Calculated properties

HSE06 hybrid DFT gives the Va_Cd⁰ defect in Sn₂CdPbTe₄ in P2/m, monoclinic (32-atom cell) a calculated energy gap between occupied and unoccupied states of 0.000 eV.
HSE06 hybrid DFT predicts that the Hg_Sn⁰ defect in SnHgS in P1̄, triclinic (36-atom cell) has a calculated energy gap between occupied and unoccupied states of 0.000 eV.
rev-vdW-DF2 predicts that the As_S defect (next to 3 Sn) in Sn₃ZrS₄Se₄ in C2/m, monoclinic (25% As) has a calculated energy gap between occupied and unoccupied states of 0.000 eV.
HISS gives the C_N defect (site 5 of 8) in ZnN₆ in P1, triclinic (1 in 24) a calculated energy gap between occupied and unoccupied states of 3.058 eV, a total spin magnetic moment of the cell of 1 Bohr magnetons and a maximum local spin moment of 0.325 Bohr magnetons.